- cubic intermetallic PtAl2 in Fm-3m, randomly distributed Al_Pt substitutional defects, 5.8 per 100 lattice sites, or 17% of the Pt sites: GGA-PBEsol r.m.s. atomic displacement √⟨u²⟩ relative to the lattice sites 0.07 Å, maximum principal strain relative to the perfect crystal at equal volume, in any cell, ±2 percentage points 0.4 %
- cubic intermetallic NiAl in Pm-3m, randomly distributed Ta_Al substitutional defects, 6.1 per 100 lattice sites, or 12% of the Al sites, begun with parallel moments: GGA-PBEsol r.m.s. atomic displacement √⟨u²⟩ relative to the lattice sites 0.05 Å, maximum principal strain relative to the perfect crystal at equal volume, in any cell, ±2 percentage points 0.9 %
- cubic intermetallic Al3Sc in Pm-3m, randomly distributed Zr_Sc substitutional defects, 12.0 per 100 lattice sites, or 48% of the Sc sites: GGA-PBEsol r.m.s. atomic displacement √⟨u²⟩ relative to the lattice sites 0.01 Å, maximum principal strain relative to the perfect crystal at equal volume, in any cell, ±2 percentage points 0.2 %
- cubic Al in Fm-3m, randomly distributed Co_Al substitutional defects, 2.9 per 100 lattice sites, begun with parallel moments: GGA-PBEsol r.m.s. atomic displacement √⟨u²⟩ relative to the lattice sites 0.09 Å, maximum principal strain relative to the perfect crystal at equal volume, in any cell, ±2 percentage points 0.6 %
- cubic intermetallic Zr3Al in Pm-3m, random distribution of zirconium vacancies, 5.8 per 100 lattice sites, or 8% of the Zr sites: GGA-PBEsol r.m.s. atomic displacement √⟨u²⟩ relative to the lattice sites 0.14 Å, maximum principal strain relative to the perfect crystal at equal volume, in any cell, ±2 percentage points 1.1 %
- cubic intermetallic Nb3Al in Pm-3n, random distribution of aluminum vacancies, 6.2 per 100 lattice sites, or 25% of the Al sites: GGA-PBEsol (remark: the lattice partly rebuilt itself on relaxing; not fully relaxed) r.m.s. atomic displacement √⟨u²⟩ relative to the lattice sites 0.42 Å, maximum principal strain relative to the perfect crystal at equal volume, in any cell, ±2 percentage points 2.5 %
- cubic Cu in Fm-3m, randomly distributed Re_Cu substitutional defects, 12.0 per 100 lattice sites: GGA-PBEsol r.m.s. atomic displacement √⟨u²⟩ relative to the lattice sites 0.07 Å, maximum principal strain relative to the perfect crystal at equal volume, in any cell, ±2 percentage points 0.5 %
- W in Im-3m, randomly placed Re atoms on W sites, 25.0 per 100 lattice sites: GGA-PBEsol r.m.s. atomic displacement √⟨u²⟩ relative to the lattice sites 0.02 Å, maximum principal strain relative to the perfect crystal at equal volume, in any cell, ±2 percentage points 0.1 %
- cubic Mo in Im-3m, randomly distributed In_Mo substitutional defects, 12.0 per 100 lattice sites: GGA-PBEsol r.m.s. atomic displacement √⟨u²⟩ relative to the lattice sites 0.09 Å, maximum principal strain relative to the perfect crystal at equal volume, in any cell, ±2 percentage points 0.1 %
- cubic cobalt silicide CoSi2 in Fm-3m, randomly distributed Rh_Co substitutional defects, 12.1 per 100 lattice sites, or 36% of the Co sites: GGA-PBEsol r.m.s. atomic displacement √⟨u²⟩ relative to the lattice sites 0.15 Å, maximum principal strain relative to the perfect crystal at equal volume, in any cell, ±2 percentage points 2.4 %
- TiSi in Pnma, randomly placed interstitial C atoms, 6.2 per 100 lattice sites: GGA-PBEsol (remark: the interstitials may not be on their most stable site) r.m.s. atomic displacement √⟨u²⟩ relative to the lattice sites 0.12 Å, maximum principal strain relative to the perfect crystal at equal volume, in any cell, ±2 percentage points 2.7 %, average CN (interstitial–Si) 2, average CN (interstitial–Ti) 4
- RhAl in Pm-3m, randomly placed W atoms on Rh sites, 11.8 per 100 lattice sites, or 24% of the Rh sites: GGA-PBEsol r.m.s. atomic displacement √⟨u²⟩ relative to the lattice sites 0.12 Å, maximum principal strain relative to the perfect crystal at equal volume, in any cell, ±2 percentage points 0.5 %
- Ru in P63/mmc, randomly placed Pd atoms on Ru sites, 12.0 per 100 lattice sites: GGA-PBEsol r.m.s. atomic displacement √⟨u²⟩ relative to the lattice sites 0.03 Å, maximum principal strain relative to the perfect crystal at equal volume, in any cell, ±2 percentage points 0.3 %